We ran TASK on an O vacancy near the interface of amorphous Al2O3 on monolayer WSe2 (1.7 Å into the amorphous Al2O3 from interface 1) (remark: one site in one model; shallow levels aren't counted; a lower structure may be missing) and found that its stable charge state with the Fermi level at the VBM of monolayer WSe2 is 2 e and its most stable charge state for E_F at the CBM of single-layer WSe2 is 0.00 e.